Computed values

formula & symmetry & system & functional & result \\
\hline
PdIn$_{2}$ & Fm-3m & (111) face, 14.7 Å film & TM & electronic density of states near the Fermi level (within about 0.2 eV) 0.387 states/eV per atom \\
CoAg$_{2}$Cu$_{2}$ & I4/mmm & (001) face, 9.0 Å film & r2SCAN meta-GGA & electronic density of states near the Fermi level (within about 0.2 eV) 0.370 states/eV per atom; near-E$_{F}$ spin polarization -24.15 %; maximum local spin moment 1.927 Bohr magnetons \\